MoTaMnO₆ (P4₂nm, no. 102); r²SCAN+U; mean Bader charge on manganese atoms: 1.63 e; mean Bader charge on tantalum atoms: 3.03 e; mean Bader charge on molybdenum atoms: 2.67 e; mean Bader charge on oxygen atoms: -1.22 e
In₆SbO₁₂ (R-3, no. 148); r2SCAN meta-GGA; mean Bader charge on indium atoms: 2.00 e; mean Bader charge on antimony atoms: 3.06 e; mean Bader charge on oxygen atoms: -1.25 e
MnCo2ZnN (P4/mmm); r2SCAN meta-GGA; mean Bader charge on manganese atoms: 0.86 e; mean Bader charge on cobalt atoms: 0.32 e; mean Bader charge on zinc atoms: -0.03 e; mean Bader charge on nitrogen atoms: -1.47 e
Ag6SbO6 (P-31c); r2SCAN meta-GGA; mean Bader charge on silver atoms: 0.62 e; mean Bader charge on antimony atoms: 3.00 e; mean Bader charge on oxygen atoms: -1.12 e
Zn₂Ni₂NbTi₂ (R-3m, no. 166); r2SCAN meta-GGA; mean Bader charge on titanium atoms: 1.20 e; mean Bader charge on niobium atoms: 0.38 e; mean Bader charge on nickel atoms: -1.19 e; mean Bader charge on zinc atoms: -0.20 e
PdTlLiO₄ (Imma, no. 74); r2SCAN meta-GGA; mean Bader charge on lithium atoms: 0.92 e; mean Bader charge on thallium atoms: 1.57 e; mean Bader charge on palladium atoms: 1.49 e; mean Bader charge on oxygen atoms: -0.99 e
Zn₈Cr (I4/mmm, no. 139); r2SCAN meta-GGA; mean Bader charge on chromium atoms: 0.57 e; mean Bader charge on zinc atoms: -0.07 e
Y₂PbSi₂S₈ (Cc, no. 9); r2SCAN meta-GGA; mean Bader charge on lead atoms: 1.18 e; mean Bader charge on yttrium atoms: 2.07 e; mean Bader charge on silicon atoms: 2.72 e; mean Bader charge on sulfur atoms: -1.35 e
IrAgF₅ (C2/c, no. 15); r2SCAN meta-GGA; mean Bader charge on silver atoms: 0.91 e; mean Bader charge on iridium atoms: 2.13 e; mean Bader charge on fluorine atoms: -0.61 e
InZnHfSc (P4mm, no. 99); r2SCAN meta-GGA; mean Bader charge on scandium atoms: 1.33 e; mean Bader charge on hafnium atoms: 0.93 e; mean Bader charge on zinc atoms: -1.22 e; mean Bader charge on indium atoms: -1.04 e
K3Zn(NO3)Cl4 (Pnma); r2SCAN meta-GGA; mean Bader charge on potassium atoms: 0.89 e; mean Bader charge on zinc atoms: 1.15 e; mean Bader charge on nitrogen atoms: 0.88 e; mean Bader charge on chlorine atoms: -0.72 e; mean Bader charge on oxygen atoms: -0.60 e
GaAgIBr₃ (P1, no. 1); r²SCAN+rVV10; mean Bader charge on silver atoms: 0.45 e; mean Bader charge on gallium atoms: 1.31 e; mean Bader charge on iodine atoms: -0.31 e; mean Bader charge on bromine atoms: -0.48 e
CaZrCu4Al2 (P-6m2); r2SCAN meta-GGA; mean Bader charge on calcium atoms: 1.36 e; mean Bader charge on zirconium atoms: 1.51 e; mean Bader charge on copper atoms: -1.25 e; mean Bader charge on aluminum atoms: 1.07 e
SnIn₃I₅ (C2/c, no. 15); r²SCAN+rVV10; mean Bader charge on indium atoms: 0.64 e; mean Bader charge on tin atoms: 0.96 e; mean Bader charge on iodine atoms: -0.58 e
Ni₅GeB₂ (I4/mcm, no. 140); r2SCAN meta-GGA; mean Bader charge on nickel atoms: 0.10 e; mean Bader charge on germanium atoms: 0.00 e; mean Bader charge on boron atoms: -0.24 e
NpRbCs₂F₈ (I-4m2, no. 119); r²SCAN+U; mean Bader charge on cesium atoms: 0.94 e; mean Bader charge on rubidium atoms: 0.92 e; mean Bader charge on neptunium atoms: 3.08 e; mean Bader charge on fluorine atoms: -0.73 e
Ta₂RuO₇F (Cmmm, no. 65); r2SCAN meta-GGA; mean Bader charge on ruthenium atoms: 2.23 e; mean Bader charge on tantalum atoms: 3.10 e; mean Bader charge on oxygen atoms: -1.10 e; mean Bader charge on fluorine atoms: -0.74 e
Ca2Ir2InAl3 (Cm); r2SCAN meta-GGA; mean Bader charge on calcium atoms: 1.39 e; mean Bader charge on iridium atoms: -3.48 e; mean Bader charge on indium atoms: -0.07 e; mean Bader charge on aluminum atoms: 1.42 e
Cr(NH₃)₄(OH)Cl₂·2H₂O (P-1, no. 2); r²SCAN+U+rVV10; mean Bader charge on nitrogen atoms: -1.22 e; mean Bader charge on hydrogen atoms: 0.49 e; mean Bader charge on chromium atoms: 1.83 e; mean Bader charge on oxygen atoms: -1.23 e; mean Bader charge on chlorine atoms: -0.76 e
PdDy₂Ge₆ (Cmce, no. 64); r2SCAN meta-GGA; mean Bader charge on dysprosium atoms: 1.58 e; mean Bader charge on palladium atoms: -0.82 e; mean Bader charge on germanium atoms: -0.39 e
LiNbPt6 (P4/mmm); r2SCAN meta-GGA; mean Bader charge on lithium atoms: 0.87 e; mean Bader charge on niobium atoms: 1.76 e; mean Bader charge on platinum atoms: -0.44 e
Pt₂FeV₂ (C2/m, no. 12); r2SCAN meta-GGA; mean Bader charge on vanadium atoms: 1.13 e; mean Bader charge on iron atoms: 0.26 e; mean Bader charge on platinum atoms: -1.26 e
C₈H₇O₂RbTe (P2₁/c, no. 14); r²SCAN+rVV10; mean Bader charge on rubidium atoms: 0.86 e; mean Bader charge on hydrogen atoms: 0.06 e; mean Bader charge on carbon atoms: 0.17 e; mean Bader charge on oxygen atoms: -1.21 e; mean Bader charge on tellurium atoms: -0.27 e
UCuAcS₅ (C2/c, no. 15); r²SCAN+rVV10; mean Bader charge on copper atoms: 0.60 e; mean Bader charge on actinium atoms: 2.13 e; mean Bader charge on uranium atoms: 2.17 e; mean Bader charge on sulfur atoms: -0.98 e
C₁₀H₂₁ClCuN₃Si (P-1, no. 2); r²SCAN+rVV10; mean Bader charge on nitrogen atoms: -1.37 e; mean Bader charge on hydrogen atoms: 0.03 e; mean Bader charge on copper atoms: 0.55 e; mean Bader charge on silicon atoms: 2.99 e; mean Bader charge on carbon atoms: 0.06 e; mean Bader charge on chlorine atoms: -0.66 e
BaNi2SnSb (P4/nmm); r2SCAN meta-GGA; mean Bader charge on barium atoms: 1.22 e; mean Bader charge on nickel atoms: -0.36 e; mean Bader charge on tin atoms: -0.05 e; mean Bader charge on antimony atoms: -0.46 e
SnNaAsSe₃ (P2₁/m, no. 11); r²SCAN+rVV10; mean Bader charge on sodium atoms: 0.85 e; mean Bader charge on tin atoms: 0.94 e; mean Bader charge on arsenic atoms: 0.63 e; mean Bader charge on selenium atoms: -0.81 e
AuRb₄Sb (C2/c, no. 15); r2SCAN meta-GGA; mean Bader charge on rubidium atoms: 0.70 e; mean Bader charge on gold atoms: -0.85 e; mean Bader charge on antimony atoms: -1.96 e
Ba2LaAg (P4mm); r2SCAN meta-GGA; mean Bader charge on barium atoms: 0.54 e; mean Bader charge on lanthanum atoms: 0.47 e; mean Bader charge on silver atoms: -1.55 e
Cu₄Se₃ (Fd-3m, no. 227); r2SCAN meta-GGA; mean Bader charge on copper atoms: 0.48 e; mean Bader charge on selenium atoms: -0.65 e
Ba₅P₃ (C2/m, no. 12); r²SCAN+rVV10; mean Bader charge on barium atoms: 1.14 e; mean Bader charge on phosphorus atoms: -1.90 e
Sr6BiSe4 (Cmcm); r²SCAN+rVV10; mean Bader charge on strontium atoms: 1.42 e; mean Bader charge on bismuth atoms: -2.04 e; mean Bader charge on selenium atoms: -1.53 e